Compound  System  Theory  Remark  Energetically favored charge state with the Fermi level at the top of the valence band of amorphous InGaZnO4 [e]  Defect charge state with the Fermi level at the conduction band edge of amorphous InGaZnO4 [e]
Si vacancy containing 3 extra H near the interface of an amorphous SiO2 film on amorphous InGaZnO4  1.8 angstroms inside the SiO2 (amorphous) from interface 1  HISS  one site in one model; shallow levels aren't counted; includes a wider rearrangement of the stack  3  -1